RPBE + harmonic transition-state theory on rescaled r2SCAN geometries and vibrations predicts that carbon diffusing interstitially in B2Ta [#191] (slowest direction, parallel to [001]) (remark: not checked against measurements; the real crystal is probably full of vacancies, unlike this ideal one; most of the impurity would be trapped at vacancies, so a measured diffusivity would be lower) has a log10 of the diffusion coefficient in m²/s at 100 °C of -16.8, a log10 of the diffusion coefficient in m²/s at 400 °C of -12.0, a log10 of the diffusion coefficient in m²/s at 800 °C of -9.8, an Arrhenius activation energy Ea of diffusion at 400 °C of 0.79 eV and a base-10 logarithm of the Arrhenius prefactor for diffusion in m²/s at 400 °C of -6.1. PBEsol + harmonic transition-state theory on rescaled r2SCAN geometries and vibrations gives F migration by the interstitial mechanism in Ta2C [P-3m1] (in the fastest direction, within the (001) plane) (remark: not checked against measurements; one saddle of the network is mostly a move of host atoms, with an assumed prefactor) a log10 of the diffusion coefficient in m²/s at 100 °C of -28.9, a log10 of the diffusion coefficient in m²/s at 400 °C of -18.7, a log10 of the diffusion coefficient in m²/s at 800 °C of -14.1, an Arrhenius activation energy Ea of diffusion at 400 °C of 1.68 eV and a base-10 logarithm of the Arrhenius prefactor for diffusion in m²/s at 400 °C of -6.2. r2SCAN + harmonic transition-state theory predicts that boron diffusing interstitially in O2Ru [#136] (slowest diffusion direction, parallel to the (001) plane) (remark: not checked against measurements; run without spin, though r2SCAN would give the crystal moments) has a log10 of the diffusion coefficient in m²/s at 100 °C of -40.1, a log10 of the diffusion coefficient in m²/s at 400 °C of -24.9, a log10 of the diffusion coefficient in m²/s at 800 °C of -17.8, an Arrhenius activation energy Ea of diffusion at 400 °C of 2.53 eV and a base-10 logarithm of the Arrhenius prefactor for diffusion in m²/s at 400 °C of -6.0. r2SCAN + harmonic transition-state theory predicts that Ar migration by the interstitial mechanism in Ta [Im-3m] (remark: not checked against measurements; most of the impurity would be trapped at vacancies, so a measured diffusivity would be lower) has a log10 of the diffusion coefficient in m²/s at 100 °C of -15.7, a log10 of the diffusion coefficient in m²/s at 400 °C of -11.8, a log10 of the diffusion coefficient in m²/s at 800 °C of -10.1, an Arrhenius activation energy Ea of diffusion at 400 °C of 0.64 eV and a base-10 logarithm of the Arrhenius prefactor for diffusion in m²/s at 400 °C of -7.0. PBEsol + harmonic transition-state theory on rescaled r2SCAN geometries and vibrations predicts that chlorine diffusing interstitially in B2Nb [#191] (slowest diffusion direction, parallel to the (001) plane) (remark: not checked against measurements; the real crystal is probably full of vacancies, unlike this ideal one; the small cell strains the interstitial, raising its energy; the small cell strains the saddle, raising its energy; most of the impurity would be trapped at vacancies, so a measured diffusivity would be lower) has a log10 of the diffusion coefficient in m²/s at 100 °C of -18.7, a log10 of the diffusion coefficient in m²/s at 400 °C of -13.1, a log10 of the diffusion coefficient in m²/s at 800 °C of -10.5, an Arrhenius activation energy Ea of diffusion at 400 °C of 0.93 eV and a base-10 logarithm of the Arrhenius prefactor for diffusion in m²/s at 400 °C of -6.2. PBEsol + harmonic transition-state theory on rescaled r2SCAN geometries and vibrations gives iodine diffusing interstitially in AlN2Ti [#141] (resting configuration: I substituting for N, displaced N atom pushed off its site, minimum-diffusivity direction [001]) (remark: not checked against measurements; the small cell strains the interstitial, raising its energy; the small cell strains the saddle, raising its energy; one saddle of the network is mostly a move of host atoms, with an assumed prefactor; a lower path may have been missed; most of the impurity would be trapped at vacancies, so a measured diffusivity would be lower; reaching this path from the most stable site may cost more) a log10 of the diffusion coefficient in m²/s at 100 °C of -62.2, a log10 of the diffusion coefficient in m²/s at 400 °C of -37.5, a log10 of the diffusion coefficient in m²/s at 800 °C of -26.1, an Arrhenius activation energy Ea of diffusion at 400 °C of 4.09 eV and a base-10 logarithm of the Arrhenius prefactor for diffusion in m²/s at 400 °C of -6.8. r2SCAN + harmonic transition-state theory predicts that nitrogen diffusing interstitially in Re [#194] (slowest diffusion direction, parallel to the (001) plane) (remark: this method missed its lab check on diffusivities) has a log10 of the diffusion coefficient in m²/s at 100 °C of -32.1, a log10 of the diffusion coefficient in m²/s at 400 °C of -20.2, a log10 of the diffusion coefficient in m²/s at 800 °C of -14.7, an Arrhenius activation energy Ea of diffusion at 400 °C of 1.98 eV and a base-10 logarithm of the Arrhenius prefactor for diffusion in m²/s at 400 °C of -5.4. PBEsol + harmonic transition-state theory on rescaled r2SCAN geometries and vibrations predicts that nitrogen diffusing interstitially in AlCTi2 [#194] (in the (001) plane, along the fastest axis) (remark: not checked against measurements; most of the impurity would be trapped at vacancies, so a measured diffusivity would be lower; reaching this path from the most stable site may cost more) has a log10 of the diffusion coefficient in m²/s at 100 °C of -22.9, a log10 of the diffusion coefficient in m²/s at 400 °C of -15.2, a log10 of the diffusion coefficient in m²/s at 800 °C of -11.6, an Arrhenius activation energy Ea of diffusion at 400 °C of 1.29 eV and a base-10 logarithm of the Arrhenius prefactor for diffusion in m²/s at 400 °C of -5.6. RPBE + harmonic transition-state theory on rescaled r2SCAN geometries and vibrations predicts that phosphorus diffusing interstitially in Si2Zr [#63] (resting configuration: P substituting for Si, displaced Si atom pushed off its site, minimum-diffusivity direction [010]) (remark: not checked against measurements; one saddle of the network is mostly a move of host atoms, with an assumed prefactor; a lower path may have been missed; most of the impurity would be trapped at vacancies, so a measured diffusivity would be lower) has a log10 of the diffusion coefficient in m²/s at 100 °C of -39.7, a log10 of the diffusion coefficient in m²/s at 400 °C of -25.1, a log10 of the diffusion coefficient in m²/s at 800 °C of -18.3, an Arrhenius activation energy Ea of diffusion at 400 °C of 2.43 eV and a base-10 logarithm of the Arrhenius prefactor for diffusion in m²/s at 400 °C of -6.9. r2SCAN + harmonic transition-state theory on rescaled RPBE geometries and vibrations gives bromine diffusing interstitially in Co [#225] (ferromagnetic, along the pathway Br substitutes for an Co atom, which is expelled from its site) (remark: not checked against measurements; the small cell strains the interstitial, raising its energy; the small cell strains the saddle, raising its energy; one saddle of the network is mostly a move of host atoms, with an assumed prefactor; this functional tends to overestimate metals' moments; most of the impurity would be trapped at vacancies, so a measured diffusivity would be lower) a log10 of the diffusion coefficient in m²/s at 100 °C of -15.8, a log10 of the diffusion coefficient in m²/s at 400 °C of -12.0, a log10 of the diffusion coefficient in m²/s at 800 °C of -10.2, an Arrhenius activation energy Ea of diffusion at 400 °C of 0.63 eV and a base-10 logarithm of the Arrhenius prefactor for diffusion in m²/s at 400 °C of -7.3. PBEsol + harmonic transition-state theory on rescaled r2SCAN geometries and vibrations gives an additional H atom in a-Ta50Si20N30 (neglecting quantum-mechanical tunneling, mean for the set of cells) (remark: not checked against measurements; for H in metallic glasses such barriers are mostly above the measured ones; a learned potential made the glass; may be off by several orders of magnitude) a log10 of the diffusion coefficient in m²/s at 25 °C of -22.8, a log10 of the diffusion coefficient in m²/s at 100 °C of -19.5 and a log10 of the diffusion coefficient in m²/s at 400 °C of -13.5. r2SCAN+rVV10 + harmonic transition-state theory on rescaled r2SCAN geometries and vibrations predicts that fluorine diffusing interstitially in Os [#194] (slowest diffusion direction, parallel to the (001) plane) (remark: not checked against measurements; most of the impurity would be trapped at vacancies, so a measured diffusivity would be lower; reaching this path from the most stable site may cost more) has a log10 of the diffusion coefficient in m²/s at 100 °C of -26.0, a log10 of the diffusion coefficient in m²/s at 400 °C of -17.2, a log10 of the diffusion coefficient in m²/s at 800 °C of -13.2, an Arrhenius activation energy Ea of diffusion at 400 °C of 1.46 eV and a base-10 logarithm of the Arrhenius prefactor for diffusion in m²/s at 400 °C of -6.3.